DFT results

* 4H-SiC, Si-site S, ground-state structure at each charge state q: HSE (remark: the same atoms are lower as another defect; not checked against measurements) transition level above valence band (+2/+1) 2.05 eV, pressure coefficient of the transition level's height above the valence band (+2/+1) 31 meV/GPa, pressure coefficient of the transition level's depth below the conduction band (+2/+1) -28 meV/GPa
* monoclinic HfO₂ (P2₁/c, No. 14), C-C pair (C_O–C_O), ground-state structure at each charge state q: DD-r2SCAN (remark: not checked against measurements) transition level above valence band (+2/+1) 3.97 eV, pressure coefficient of the transition level's height above the valence band (+2/+1) -4 meV/GPa, pressure coefficient of the transition level's depth below the conduction band (+2/+1) 12 meV/GPa
* β-Si₃N₄, Si-site Ti, ground-state structure at each charge state q: DD-r2SCAN (remark: not checked against measurements) transition level above valence band (-1/-2) 5.97 eV, pressure coefficient of the transition level's height above the valence band (-1/-2) 14 meV/GPa, pressure coefficient of the transition level's depth below the conduction band (-1/-2) 0 meV/GPa
* Mo on W's site in free-standing monolayer 2H-WSe2: dielectric-dependent range-separated hybrid r2SCAN (remark: a charge is only barely stable; such values missed their lab check) transition level above valence band (0/-1) 2.56 eV, transition level below conduction band (0/-1) 0.02 eV, transition level relative to the vacuum level (0/-1) -3.21 eV
* Al7BN8 (Cm), Hf on B's site, an ordered alloy: DD-RSH-CAM (remark: spin-orbit coupling matters here, and is left out; less sure for a partly filled d or f shell; a lower state may be missing; a charge may not be stable; this method missed its lab check) transition level above valence band (+1/0) 5.12 eV, transition level below conduction band (+1/0) 0.80 eV
* Si, B-vacancy complex (Vac_Si–B_Si), ground-state structure at each charge state q: r²SCAN transition level above valence band (+1/0) 0.10 eV, pressure coefficient of the transition level's height above the valence band (+1/0) -29 meV/GPa, pressure coefficient of the transition level's depth below the conduction band (+1/0) 11 meV/GPa
* 2H-WS2 (P63/mmc), Gd on W's site: r2SCAN+rVV10 with HSE06 band edges (remark: the carriers may be the host's own; not converged with the cell's size; this method missed its lab check; 4f levels left out) transition level above valence band (0/-1) 0.14 eV, transition level below conduction band (0/-1) 1.44 eV, transition level above valence band (-1/-2) 0.96 eV, transition level below conduction band (-1/-2) 0.62 eV